DFT results

| Compound | Space group | System | Method | Remark | Result |
|---|---|---|---|---|---|
| zinc-blende silicon carbide | - | vacancy–hydrogen complex (V_{C}–H_{i}), lowest-energy configuration for each charge state | DFT-HSE06 | not checked against measurements | Fermi level above EV at which the stable charge state changes between +1 and 0, for a hydrostatic volume change of -1.5% 2.081 eV; Fermi level above EV at which the stable charge state changes between +1 and 0, for a hydrostatic volume change of +1.5% 2.064 eV; ε(+1/0) − E_VBM for the lowest-energy orientation under [110] uniaxial stress at -1% strain 1.974 eV; ε(+1/0) − E_VBM for the lowest-energy orientation under [110] uniaxial stress at +1% strain 2.037 eV |
| β-Ga2O3 | C2/m | Mg on Ga's site next to interstitial H, in its lowest form at each charge | DFT-HSE06 | the supercell may bias an open shell's anisotropy; not checked against measurements | Fermi level above EV at which the stable charge state changes between +1 and 0, for a hydrostatic volume change of -1.5% 0.481 eV; Fermi level above EV at which the stable charge state changes between +1 and 0, for a hydrostatic volume change of +1.5% 0.525 eV; ε(+1/0) − E_VBM at -2% biaxial (001) strain 0.478 eV; ε(+1/0) − E_VBM at +2% biaxial (001) strain 0.425 eV; CTL (+1/0) referenced to the valence band edge at -1% strain, uniaxial loading along [100] 0.507 eV; CTL (+1/0) referenced to the valence band edge at +1% strain, uniaxial loading along [100] 0.497 eV |
| wurtzite gallium nitride | - | substitutional boron on the gallium site, lowest-energy configuration for each charge state | DFT-HSE06 | a charge isn't stable at this strain; not checked against measurements | Fermi level above EV at which the stable charge state changes between +1 and 0, for a hydrostatic volume change of -1.5% -0.104 eV; ε(+1/0) − E_VBM at -2% biaxial (001) strain -0.087 eV; ε(+1/0) − E_VBM at +2% biaxial (001) strain -0.034 eV; CTL (+1/0) referenced to the valence band edge at -1% strain, uniaxial loading along [100] -0.028 eV |
| hafnon (hafnium silicate) | - | substitutional fluorine on the oxygen site, lowest-energy configuration for each charge state | DFT-HSE06 | a doubtful state; not checked against measurements | Fermi level above EV at which the stable charge state changes between +1 and -1, for a hydrostatic volume change of -1.5% 5.539 eV; Fermi level above EV at which the stable charge state changes between +1 and -1, for a hydrostatic volume change of +1.5% 5.457 eV; ε(+1/-1) − E_VBM at -2% biaxial (001) strain 5.480 eV; ε(+1/-1) − E_VBM at +2% biaxial (001) strain 5.506 eV; ε(+1/-1) − E_VBM for the lowest-energy orientation under [100] uniaxial stress at -1% strain 5.502 eV; ε(+1/-1) − E_VBM for the lowest-energy orientation under [100] uniaxial stress at +1% strain 5.509 eV |